First-principles data

Within HSE06 + SOC, electrons in Mg2PN3 (Cmc21) is found to have a Seebeck coefficient at 600 K and a carrier concentration of 1e+18 cm⁻³ of -486 μV K⁻¹, a Seebeck coefficient at 600 K and a carrier concentration of 1e+19 cm⁻³ of -294 μV K⁻¹, a Seebeck coefficient at 600 K and a carrier concentration of 1e+20 cm⁻³ of -152 μV K⁻¹ and a Seebeck coefficient at 600 K and a carrier concentration of 1e+21 cm⁻³ of -91 μV K⁻¹.